First-principles data

bond-breaking step that turns adsorbed CH3C(CH)O into adsorbed CH3CCH plus oxygen adatom on Al/Rh-terminated RhAl(110) | r2SCAN+rVV10//rev-vdW-DF2 (remark: not checked against measurements) | reaction energy with each species adsorbed separately -0.64 eV
WCl5 on 2×1-reconstructed Si0.5Ge0.5(100) with both atoms of each dimer capped by one H, molecularly adsorbed at 0.82 per nm² | r2SCAN+rVV10 (remark: one random arrangement of the alloy) | deformation energy of the substrate 0.17 eV | deformation energy of the adsorbate 0.33 eV | interaction energy between the distorted adsorbate and distorted surface -1.38 eV | change in nonlocal dispersion energy on adsorption -0.48 eV | ΔZPVE upon adsorption 0.02 eV | highest adsorbate harmonic frequency 387 1/cm
half-Heusler MgNiBi [F-43m] | r2SCAN (remark: not checked against measurements) | ρ₀λ product (constant mean free path approximation) 11.2 ×10⁻¹⁶ Ω m²
diamond cubic Si [Fd-3m], nearest-neighbor In_Si–Ga_Si pair, lowest formation energy configuration for each q | DD-r2SCAN | min eig(Pij), elastic dipole tensor, q = -1, EF − E_VBM = 0 (positive for expansion) 3.6 eV | intermediate principal value of the elastic dipole tensor (positive = expansive) for charge state -1, Fermi level at the VBM 11.4 eV | largest eigenvalue of the defect force-dipole tensor at charge -1, with the Fermi level at the valence band edge (positive when the defect expands the lattice) 11.4 eV
an intermediate of the gas-phase ligand exchange Nb((CH3)3CN)(N(CH3)2)3 + AlH3 → NbH((CH3)3CN)(N(CH3)2)2 + AlH2(N(CH3)2), singlet, with both the old and the new bonds | ωB97M-V//ωB97X-D3(BJ) (remark: not checked against measurements) | ΔH_298 with respect to the isolated reactants -161.0 kJ mol⁻¹
anatase TiO2:Si (3 Si_Ti per 8 f.u.), P2, one SQS, σij = 0, ideal anatase frame with a ≤ b | PBEsol on r2SCAN+rVV10 geometries (remark: this method missed its lab check) | high-frequency dielectric constant along a 5.48 | ε^∞_bb 5.48 | c-axis electronic dielectric constant 5.49
electron-impact cracking of Ir(O)H2 gas to IrH2⁺ + O + 2e⁻ | B2GP-PLYP-D3(BJ)//ωB97X-D3(BJ) (remark: not checked against measurements) | thermochemical threshold at 0 K 13.49 eV
bare Mo(110) surface, C atom (bonded to H, 2 C and Co, and to 2 Mo of the surface) of intact adsorbed CoCp2, areal coverage of 0.89 per square nanometer | RPBE ΔSCF on r2SCAN+rVV10 geometries (remark: its lab check passed, but had no case like this; partly dissociated, with a bond stretched by over 18%) | C 1s core-electron binding energy (CEBE) from EF on a scale anchored to one measured line 284.88 eV
bare β-Ga2O3(010), reaction GaCl3(CO)* + CO(g) → GaCl3(CO)2* at a top Ga atom (originally bonded to 3 O), 1.37 nm² cell | rev-vdW-DF2//r2SCAN+rVV10 (remark: not checked against measurements; a state may be metastable; the surface is metastable, as it has a lower form) | reaction energy of the ligand's uptake -0.41 eV
gaseous Hf(NMe2)(OEt), name: (dimethylamido)(ethoxo)hafnium | ωB97M-V without VV10//ωB97X-D3(BJ) | net dipole moment 1.77 D
amorphous gallium-zinc oxide (2:1 Ga:Zn), Zn atom (bonded to 4 O; 3.64 Å from the defect) at an O vacancy (charge +2; the missing O was bonded to 3 Ga; nearest metals Ga at 2.4 Å, Ga at 2.5 Å, Ga at 2.6 Å, Ga at 2.8 Å and Zn at 3.0 Å) | r2SCAN (remark: not checked against measurements; a learned potential made the glass; includes a lasting rearrangement of the glass; without the cell's charged background, about 0.2 eV higher per unit of positive charge; with the core hole its sign may differ) | ΔEB(Zn 1s, initial state) with respect to the pristine-film Zn average 0.34 eV | change in the atom's initial-state Zn 1s binding energy on introducing the defect -0.12 eV
gaseous SiH2ClI⁻, doublet, anion of: chloroiodosilane | ωB97X-D3(BJ) | unpaired spin population on chlorine from Hirshfeld analysis 0.14 | unpaired spin population on iodine from Hirshfeld analysis 0.23
Zr segregant at the Al-terminated Mo(110)/α-Al2O3(0001) coincidence interface, lowest-energy interstitial position, area per solute 0.77 nm², commensurate at 11:4 surface cells, twist angle of 7.1°, in-plane strains of 2.4% and -3.9% in Al2O3 | r2SCAN (remark: not checked against measurements; an idealized interface, with no sites tried inside the Al2O3; the cell's two interfaces act on each other across the thin layer) | solute segregation energy, referenced to a substitutional site in bulk Mo (negative values favour segregation) -1.08 eV
gaseous TiH2, name: titanium dihydride | ωB97M-V//ωB97X-D3(BJ) | contribution of titanium 3d atomic orbitals to the molecular orbital that loses an electron on vertical ionization 57 % | contribution of titanium 4s atomic orbitals to the molecular orbital that loses an electron on vertical ionization 36 % | residual weight of the vertically ionized orbital after projecting out the occupied free-atom shells 4 % | RMS radius of the vertically ionized orbital 1.4 Å
polar orthorhombic (Pca21) Hf0.5Zr0.5O2 with Ge on 6.25% of the cation sites, (111) film at +1% biaxial strain, one quasi-random Hf15Zr15Ge2O64 cell, single domain, axis 1 the long one and 3 along the polarization as counted from fluorite | r2SCAN+rVV10 | e33 (clamped-ion) 0.56 C/m2 | internal-strain term of e33 -2.45 C/m2 | clamped-ion elastic constant C33 439 GPa
SiHN(CH3)2* → N(CH3)2* + SiH* on Si-terminated TaSi2(10-12) | r2SCAN+rVV10//rev-vdW-DF2 (remark: the same calculation in rev-vdW-DF2 missed its lab check) | Ea from the adsorbed reactant 0.33 eV
an isolated pair of neutral Br and Rb atoms, lowest electronic state found, head-on collision, by centre-of-mass energy | scalar-relativistic CCSD(T) (remark: not checked against measurements) | minimum interatomic separation R_min in a collision at 1 eV 2.093 Å | minimum interatomic separation R_min in a collision at 3 eV 1.998 Å | minimum interatomic separation R_min in a collision at 10 eV 1.788 Å | minimum interatomic separation R_min in a collision at 30 eV 1.493 Å | minimum interatomic separation R_min in a collision at 100 eV 1.152 Å | minimum interatomic separation R_min in a collision at 300 eV 0.869 Å
alpha-Al2O3 [R-3c], Cu migration by the interstitial mechanism, path: the lowest for long-range travel, charge +2 | r2SCAN (remark: not checked against measurements) | barrier height for migration 2.11 eV | volume of migration, defined as +∂Em/∂p 4.7 Å^3
argutite (GeO2), Cr_i defect | r2SCAN | Bader charge of the Cr atom in charge state +3 1.79 e | Bader charge of the Cr atom in charge state +2 1.60 e
gaseous ReI5⁺, quartet, rearranged, cation of: rhenium pentaiodide | PBE0-D3(BJ)//ωB97X-D3(BJ) (remark: the doublet is spin-contaminated, so the true gap may differ much; a ground state's spin is unsure) | electronic energy difference E(doublet) − E(quartet) 0.00 eV
Rh self-diffusion along the Σ3 (111)[1-10] symmetric tilt grain boundary in fcc Rh | PBEsol (remark: the same calculation in r2SCAN missed its lab check) | activation energy for diffusion along [1-10] (including any defect formation energy) 3.62 eV | activation energy for diffusion along [11-2] (including any defect formation energy) 3.62 eV | activation energy in the easiest direction minus the bulk value -0.45 eV
Co [P63/mmc], open step edge parallel to [1-100] between (0001) terraces, non-reconstructed (11-24) vicinal with single-height steps separating terraces of width 2.5 Å, per-step average over the alternating pair | r2SCAN+rVV10 on rescaled PBEsol geometries (remark: such dipoles came out smaller than the few measured ones) | step-edge dipole p_step per unit cell along the step (positive if the work function drops) 0.251 D
SiO2 (amorphous, low density), one Kr atom, most favorable site in one cell, center to nearest glass atom 3.49 Å before insertion, shortest contact after insertion 3.51 Å for Kr–O, no thermal motion | r2SCAN+rVV10 (remark: the glass is a bond-switching model) | QTAIM charge of Kr 0.01 e | Δr_max of the host atoms 0.01 Å | deformation energy of the glass 0.00 eV
O vacancy occupied by a single H atom in amorphous In-Ga-Zn-O (In:Ga:Zn = 2:3:1) | HSE06 (relaxed in HSE06) (remark: a learned potential made the glass; not checked against measurements; the RPA puts such levels lower in energy; some of its traps are shallow in r2SCAN, and may ionise in a larger cell) | standard deviation over sites of the Fermi level at which charge states +1 and -1 have equal formation energy 0.28 eV | site-to-site standard deviation of the +1/-1 thermodynamic transition level, allowing any energy-lowering hop in each charge state 0.25 eV